- Sc3AsO7 [C222_1, #20]: r2SCAN meta-GGA (remark: has imaginary modes) largest imaginary phonon frequency -30 cm^-1, high-frequency edge of the phonon DOS 873 cm^-1, highest zone-centre LO frequency 873 cm^-1
- cesium telluride (Cs2Te3) [Cmc2_1, #36]: r2SCAN and r2SCAN+rVV10 (remark: signs depend on the cell's orientation) electronic contribution to the electro-optic coefficient r33 35.0 pm/V, electronic contribution to the electro-optic coefficient r51 31.6 pm/V, electronic contribution to the electro-optic coefficient r13 24.6 pm/V, electronic contribution to the electro-optic coefficient r42 0.57 pm/V, electronic contribution to the electro-optic coefficient r23 1.14 pm/V